Calculated properties

When gaseous AlCl2(dmae) (name: dichloro(2-dimethylaminoethoxo)aluminium) is calculated with G0W0@ωB97X-D3(BJ)//ωB97X-D3(BJ) (remark: not checked against measurements), the binding energy of the occupied level numbered 14 from the HOMO, degenerate sets counted once is 16.2 eV, the binding energy of the occupied level numbered 15 from the HOMO, degenerate sets counted once is 17.1 eV, the binding energy of the occupied level numbered 16 from the HOMO, degenerate sets counted once is 17.7 eV, the binding energy of the occupied level numbered 17 from the HOMO, degenerate sets counted once is 18.1 eV, the binding energy of the occupied level numbered 18 from the HOMO, degenerate sets counted once is 20.3 eV and the binding energy of the occupied level numbered 19 from the HOMO, degenerate sets counted once is 22.1 eV. We ran DD-r2SCAN on boron replacing gallium neighboring lithium replacing gallium in hexagonal GaN (net spin moment: 1 μB for charge +1, 0 μB for charge 0, metastable defect configuration for charge +1) (remark: the same atoms are lower as another defect; from an extrapolated curve; such barriers missed their lab check, and real ones can be far lower) and found that its Marcus barrier for conduction-band electron capture by the +1 charge state is 2.00 eV, its classical barrier for hole capture at charge state 0 (configuration-coordinate diagram) is 0.00 eV and its Marcus barrier height for hole trapping at the defect with charge 0 is 0.01 eV. When C on B's site next to a vacancy of B in BN in F-43m (charge 0, spin 1, about Cs symmetry, nucleus: N with 3 B at 1.51 to 1.52 Å, 2.75 Å from the atom with the most spin, mean of 2 alike) is calculated with HSE, the site-projected net spin of p character (PAW sphere) is 0.387 electrons. When Si_Al at the RuAl(110)/α-quartz SiO2(0001) coincidence interface with O-terminated SiO2 (lowest-energy site, one solute atom per 1.26 nm², 10:6 surface unit cell match, twist angle 0°, SiO2 strain 1.1% and -1%) is calculated with r²SCAN (remark: an idealized interface, with no sites tried inside the SiO2; the partner has distorted; may not be fully relaxed; the host has moments that may be an artifact; the interface was relaxed in a higher electronic state), the distance from the Si solute to the nearest Ru atom is 2.40 Å, the distance from the Si solute to the nearest Al atom is 2.88 Å, the Q_Bader(Si solute) is 0.59 e and the Voronoi cell volume of the Si solute is 14.1 Å³.